Calculated properties

Formula, Case, Method, Remark, Result
non-crystalline InGaZnO4, "O atom (bonded to 1 Ga and 2 Zn; to 1 In, 1 Ga and 2 Zn without the defect; 2.96 Å from the defect) at an O vacancy holding one H (charge +1; as H on metal; the missing O was bonded to 1 Ga and 2 Zn; nearest metals Ga at 1.7 Å, Zn at 2.2 Å, Zn at 2.3 Å, Ga at 3.2 Å and Ga at 3.4 Å)", HSE06 on r2SCAN geometries, "such values missed their lab check; a learned potential made the glass; the sign means little, as η is near 1", C_Q(¹⁷O) 3.79 MHz
α-cristobalite SiO2(101) with 4.9 single silanols per nm², "etch step (*O)3Si(CH3) + HF(g) → (*O)3SiF + CH4(g) (HF replacing CH3), 1.63 nm² cell", r2SCAN+rVV10, not checked against measurements, "adsorption energy ΔE_ads of the unreacted species (more negative = more strongly bound) -0.63 eV; reaction energy ΔEr (free reactants → free products) -1.41 eV; energy of reaction for the most favourable site examined, with reactants and products at infinite separation -1.51 eV; ΔE_rxn from isolated reactants to adsorbed products (before desorption) -1.49 eV; energy required to desorb the volatile reaction product 0.08 eV"